First-principles data

| formula | symmetry | case | method | remark | result |
|---|---|---|---|---|---|
| trigonal CdZn5S4Se2 | P3m1, trigonal | neutral Se antisite on the Zn site (site 5 of 5), supercell size: 36 atoms | PBE | - | average outward displacement of the defect's nearest neighbors 0.175 Å; maximum displacement of a host atom from its unrelaxed position 0.218 Å |
| tetragonal PtCuAl4 | I422, tetragonal | - | PBEsol | - | computed band gap 0.00 eV |
| monoclinic ordered BiSbSe0.5Te2.5 | Cm, monoclinic | - | PBEsol | - | incompressibility 33 GPa |
| (100)-oriented B27 TiSi surface | - | thickness t = 16.3 Å | PET-OMAD-S (machine-learned potential) | - | surface energy σ 2.49 J/m2 |
| triclinic Zr3WO8 | P1, triclinic | - | vdW-DF-cx | doubtful: it includes the strain energy of another functional's geometry | mixing energy relative to ZrO2 and WO2 in the P21/c structure 65.80 meV/atom |
| cubic Cu3Ni | Pm-3m, cubic | - | PBE | - | direction-averaged Drude plasma frequency 5.949 eV; (ρλ)_avg over directions 8.028 10⁻¹⁶ Ω m²; alloy formation energy referenced to the Fm-3m phases of nickel and copper 12.04 meV/atom |
| Ge2SbGaTe5 | P3m1 | neutral Sb-on-Te antisite (next to 3 Ga), 36-atom cell | LDA | - | density of states N(E) averaged over approximately EF ± 0.4 eV 0.340 states/eV per atom |
| trigonal CaPb3I8 | P-3m1, trigonal | - | PET-OMat-S+D3(BJ) (machine-learned potential) | - | mean atomic volume 41.2 A^3/atom |